r²SCAN gives Cr4V16AsTe15 (space group Pm, monoclinic) a largest site-resolved magnetic moment of 2.98 Bohr magnetons, a magnetic polarization J of 0.01 T and a spin polarization ratio at the Fermi energy (absolute value) of 16 %. r²SCAN gives Ba2SrNdRu2Ta2O12 (space group P42/nnm, tetragonal) (remark: 4f moments left out; the magnetic order is undecided) a largest site-resolved magnetic moment of 0.32 Bohr magnetons, a magnetic polarization J of 0.04 T, a spin polarization ratio at the Fermi energy (absolute value) of 100 % and an energy of the lowest non-ferromagnetic order relative to the ferromagnetic state of 1.9 meV per magnetic atom. r²SCAN predicts that L21 Co2TiSi has a largest site-resolved magnetic moment of 1.17 Bohr magnetons, a magnetic polarization J of 0.50 T, a spin polarization ratio at the Fermi energy (absolute value) of 100 % and an energy of the lowest non-ferromagnetic order relative to the ferromagnetic state of 144 meV per magnetic atom. In the lab, it shows a saturation moment per atom of 0.49 μB (L2_1). r2SCAN+rVV10 gives Hf4Ge7MoF32 (space group Pm, monoclinic) (remark: the magnetic order is undecided) a largest site-resolved magnetic moment of 2.19 Bohr magnetons, a magnetic polarization J of 0.07 T and an energy of the lowest non-ferromagnetic order relative to the ferromagnetic state of 0.0 meV per magnetic atom. r²SCAN gives Li15MnPO7 (space group P1) a largest site-resolved magnetic moment of 3.77 Bohr magnetons, a magnetic polarization J of 0.00 T and an energy of the lowest non-ferromagnetic order relative to the ferromagnetic state of -23 meV per magnetic atom. r2SCAN+U+rVV10 predicts that Cu3Mn2TaO6 (space group C2/m, monoclinic) has a largest site-resolved magnetic moment of 4.24 Bohr magnetons, a magnetic polarization J of 0.00 T and an energy of the lowest non-ferromagnetic order relative to the ferromagnetic state of -13 meV per magnetic atom. r²SCAN gives MoHg7As7P6 (space group R3, rhombohedral) a largest site-resolved magnetic moment of 2.06 Bohr magnetons, a magnetic polarization J of 0.00 T and an energy of the lowest non-ferromagnetic order relative to the ferromagnetic state of -4 meV per magnetic atom. r²SCAN predicts that Sc4Co2GaGe (space group P4/mmm, tetragonal) has a largest site-resolved magnetic moment of 1.75 Bohr magnetons, a magnetic polarization J of 0.19 T, a spin polarization ratio at the Fermi energy (absolute value) of 28 % and an energy of the lowest non-ferromagnetic order relative to the ferromagnetic state of 47 meV per magnetic atom. r²SCAN predicts that Nb24As17S10 (space group Cm) (remark: the magnetic order is undecided) has a largest site-resolved magnetic moment of 1.09 Bohr magnetons, a magnetic polarization J of 0.03 T, a spin polarization ratio at the Fermi energy (absolute value) of 1 % and an energy of the lowest non-ferromagnetic order relative to the ferromagnetic state of 0.0 meV per magnetic atom. r²SCAN predicts that LiGdAg3Ir3(SO4)8 (space group C2, monoclinic) (remark: the magnetic order is undecided) has a largest site-resolved magnetic moment of 6.90 Bohr magnetons, a magnetic polarization J of 0.14 T and an energy of the lowest non-ferromagnetic order relative to the ferromagnetic state of 0.0 meV per magnetic atom. r²SCAN predicts that Y3NiPd (space group C2/m, monoclinic) has a largest site-resolved magnetic moment of 0.09 Bohr magnetons, a magnetic polarization J of 0.05 T, a spin polarization ratio at the Fermi energy (absolute value) of 13 % and an energy of the lowest non-ferromagnetic order relative to the ferromagnetic state of 11 meV per magnetic atom. HSE predicts that manganese(II) arsenate (Mn3(AsO4)2) (space group P21/c, monoclinic) (remark: the magnetic order is undecided) has a largest site-resolved magnetic moment of 4.27 Bohr magnetons, a magnetic polarization J of 0.34 T and an energy of the lowest non-ferromagnetic order relative to the ferromagnetic state of -12 meV per magnetic atom. r²SCAN gives Y2Mn2B7C (space group Pmc21, orthorhombic) a largest site-resolved magnetic moment of 2.68 Bohr magnetons and an energy of the lowest non-ferromagnetic order relative to the ferromagnetic state of -5.8 meV per magnetic atom. r2SCAN+rVV10 gives KLaTi2Bi2O2 (space group P4/nmm, tetragonal) a largest site-resolved magnetic moment of 0.55 Bohr magnetons, a magnetic polarization J of 0.00 T, a spin polarization ratio at the Fermi energy (absolute value) of 0.00 % and an energy of the lowest non-ferromagnetic order relative to the ferromagnetic state of -32 meV per magnetic atom. r²SCAN predicts that ScMnSi (space group P-62m, hexagonal) has a largest site-resolved magnetic moment of 3.39 Bohr magnetons, a magnetic polarization J of 0.00 T, a spin polarization ratio at the Fermi energy (absolute value) of 0.00 % and an energy of the lowest non-ferromagnetic order relative to the ferromagnetic state of -71 meV per magnetic atom. r²SCAN predicts that FeGe16Si6O44(PO4) (space group C2, monoclinic) (remark: the magnetic order is undecided) has a largest site-resolved magnetic moment of 3.74 Bohr magnetons, a magnetic polarization J of 0.06 T and an energy of the lowest non-ferromagnetic order relative to the ferromagnetic state of 0.0 meV per magnetic atom. r2SCAN+U gives NiO (space group I4/m) a largest site-resolved magnetic moment of 1.58 Bohr magnetons, a magnetic polarization J of 0.00 T and an energy of the lowest non-ferromagnetic order relative to the ferromagnetic state of -68 meV per magnetic atom. In experiments on NiO (Fm-3m), the ordered moment is 1.81 μB (single crystal, for Ni, form factor extrapolated to Q = 0, neutron diffraction). r2SCAN+rVV10 predicts that garnet-type Na3Fe3Te2O12 (remark: the magnetic order is undecided) has a largest site-resolved magnetic moment of 3.66 Bohr magnetons, a magnetic polarization J of 0.00 T and an energy of the lowest non-ferromagnetic order relative to the ferromagnetic state of -52 meV per magnetic atom. r2SCAN+rVV10 predicts that Gd8O11(O2) (space group P2/m, monoclinic) (remark: the magnetic order is undecided) has a largest site-resolved magnetic moment of 6.86 Bohr magnetons, a magnetic polarization J of 0.00 T and an energy of the lowest non-ferromagnetic order relative to the ferromagnetic state of -4 meV per magnetic atom. r2SCAN+U predicts that Cu2MoO6 (space group P42/mnm, tetragonal) has a largest site-resolved magnetic moment of 0.94 Bohr magnetons, a magnetic polarization J of 0.00 T and an energy of the lowest non-ferromagnetic order relative to the ferromagnetic state of -105 meV per magnetic atom. r2SCAN+U predicts that MgNiScTaO6 (space group R3) has a largest site-resolved magnetic moment of 1.70 Bohr magnetons, a magnetic polarization J of 0.00 T and an energy of the lowest non-ferromagnetic order relative to the ferromagnetic state of -2 meV per magnetic atom. r²SCAN gives Y3Si2 (space group P63mc, hexagonal) a largest site-resolved magnetic moment of 0.02 Bohr magnetons, a magnetic polarization J of 0.01 T and a spin polarization ratio at the Fermi energy (absolute value) of 2 %. r²SCAN predicts that ZnPt2Ru3O12 (space group Cmmm) has a largest site-resolved magnetic moment of 1.29 Bohr magnetons, a magnetic polarization J of 0.12 T and a spin polarization ratio at the Fermi energy (absolute value) of 78 %. r²SCAN gives UHf3C4 (space group Pm-3m, cubic) a largest site-resolved magnetic moment of 0.68 Bohr magnetons, a magnetic polarization J of 0.12 T, a spin polarization ratio at the Fermi energy (absolute value) of 47 % and an energy of the lowest non-ferromagnetic order relative to the ferromagnetic state of 15 meV per magnetic atom.